Calculated properties

DFT-r2SCAN predicts that a (20-21)-oriented WTc3 surface in P63/mmc has a surface energy of 2.78 J m⁻².

DFT-r2SCAN predicts that a (011)-oriented Gd12YCu3O24 surface in P-1 (remark: may be polar) has a surface energy of 1.07 J m⁻².

DFT-r2SCAN predicts that a (0001)-oriented BaEuO2 surface in R-3m has a surface energy of 0.72 J m⁻².

DFT-r2SCAN gives a (211)-oriented ZrCu2Zn surface in Fm-3m a surface energy of 1.85 J m⁻².

r²SCAN+rVV10 predicts that the (001) surface of LiBi4S7 in P1 has a surface energy of 0.41 J m⁻².

DFT-r2SCAN gives the (105) surface of NaSrB2S4 in I4/mcm a surface energy of 0.01 J m⁻².

DFT-r2SCAN gives a (11-2)-oriented Ni5As3 surface in C2/c (NSP calculation) a surface energy of 0.78 J m⁻².

r²SCAN+rVV10 gives a (11-20)-oriented BaThO3 surface in R3c a surface energy of 1.11 J m⁻².

DFT-r2SCAN predicts that the (110) surface of Ni2CuAl in Fm-3m has a surface energy of 1.97 J m⁻².

r²SCAN+rVV10 gives a (332)-oriented Zr2Si surface in I4/mcm a surface energy of 2.36 J m⁻².

DFT-r2SCAN gives the (001) surface of ε-Cu3Sn in Pmmn a surface energy of 0.89 J m⁻².

DFT (LDA) gives a (10-11)-oriented La2Pt6Si surface in R-3m a surface energy of 1.45 J m⁻².

r²SCAN+rVV10 predicts that a (001)-oriented SrSnAs2 surface in C2/c has a surface energy of 0.69 J m⁻².

r²SCAN+rVV10 gives a (10-14)-oriented Pd2CuAg surface in R-3m a surface energy of 1.62 J m⁻².

DFT-r2SCAN predicts that a (0001)-oriented Ru3BeO surface in P3m1 has a surface energy of 1.76 J m⁻².

DFT-r2SCAN gives a (01-15)-oriented Sr4Ti3Nb2O15 surface in R-3m a surface energy of 1.10 J m⁻².